Compound	Symmetry	System	Method	Remark	Result
aqueous oxidation of the Ge-H bond of GeH2(GeH3)-H (a cluster model of germanium) by H2O2 with F⁻	-	3 further explicit waters, etchant at 1 mol/L, its parts already together, one-step oxidation	ωB97M-V/C-PCM//B3LYP-D4	this method missed its lab check; probably too high, as this functional overestimates saddles with a long O-O bond	G_TS − G_reactants (separated reactants) for forming Ge-O and H-O, breaking Ge-H and O-O and transferring H, at 25 °C 177.3 kJ/mol
a free-standing (111) film of 6 cation layers cut from polar orthorhombic (Pca21) HfO2	-	polar axis c, 1×2 cell, with 2 × (OH⁻ added on the positive face and H⁺ added on the negative face), doped with 2 La for Hf and 1 O vacancy per 90 Å² cell, dopants in the outermost cation layer at the polarization's negative face	PBEsol on r2SCAN+rVV10 geometries	the same calculation in r2SCAN+rVV10 missed its lab check; includes a lasting rearrangement of the host	ΔE_seg referenced to the film's central layers (negative if exothermic) -1.629 eV per La
a-InGaO (In:Ga = 1:1)	-	In atom (bonded to 6 O; 3.66 Å from the defect) at an O vacancy holding two H (charge 0; as two H on metals; the missing O was bonded to 3 In and 1 Ga; nearest metals In at 1.9 Å, In at 2.1 Å, Ga at 2.4 Å, In at 2.5 Å and In at 3.9 Å)	DFT-r2SCAN	such values missed their lab check, which had only other elements; a learned potential made the glass	C_Q(¹¹⁵In) -81 MHz; electric field gradient asymmetry parameter 0.64
hydrogenated silicon-rich silicon nitride (SRN, a-SiN:H, H atomic fraction 13%) represented by Si52N56H16	-	reaction Si-Si + H2 → Si-H + H-Si of one molecule with one Si-Si bond, at one 2.37 Å bond picked as typical, with the attacked Si bonded to 1 H, 2 N and 1 Si, and the leaving Si to 2 N and 2 Si at angles of 105°, 115° and 124° to the bond, before the molecule comes	r2SCAN+rVV10	the glass is a bond-switching model	net atomic charge on the attacked Si (Bader) 2.29 e; QTAIM charge of the leaving Si atom 1.63 e
HfO2(-111) (monoclinic, hydroxylated, terminal OH 2.3/nm², bridging OH 2.3/nm²)	-	band of the torsion of OH bonded to Hf (mixed with the motion of the slab's own bonds; one mode per cell) at the reacting site before the step O-H* + RuCp2 → O-Ru(C5H5)* + CpH, 1.3 nm² cell	rev-vdW-DF2	such values missed their lab check in r2SCAN+rVV10; less sure, as it couples to atoms that were held	harmonic wavenumber 536 cm⁻¹
the transition state of the gas-phase protolysis Ga(C2H5)3 + PH3 → Ga(C2H5)2(PH2) + C2H6	-	singlet path	ωB97X-D3(BJ)	-	magnitude of ν_imag 1333 cm⁻¹; d(Ga–H) of the additional bond between the reactants 1.73 Å; Mayer bond order (MBO) of the additional Ga–H bond linking the reactants 0.22; total Hirshfeld charge of the reactant 1 fragment 0.03 e
wurtzite GaN	P63mc	In on Ga's site next to Si on Ga's site, charge +1, C1 symmetry, local vibrational mode: the 5th highest of 7, in a phonon gap	DFT-r2SCAN	its lab check passed, but had no case like this	harmonic wavenumber 400 cm⁻¹; ω_harm (defect ²⁸Si → ³⁰Si) 395 cm⁻¹; ν̃_harm (¹⁴N → ¹⁵N at an N 1.76 Å from the defect Si) 399 cm⁻¹
hexagonal MoS2	P6_3/mmc	2H polytype, in shear on (0001) along [1-100], other stresses relaxed	r2SCAN+rVV10	not checked against measurements	engineering shear strain γ_m corresponding to the stress maximum 5.2 %